Calculated properties

When an O atom (bonded to 1 In and 2 Ga; 3.99 Å from the defect) at interstitial H (charge -1; as H on metal; nearest metals Zn at 1.6 Å, In at 2.1 Å, Zn at 2.8 Å, In at 3.0 Å and Ga at 3.3 Å) in InGaZnO₄ (amorphous) is calculated with LAK on r²SCAN geometries (remark: such values missed their lab check; a learned potential made the glass; usually not the lowest form at this charge), the ¹⁷O QCC (C_Q) is 4.69 MHz.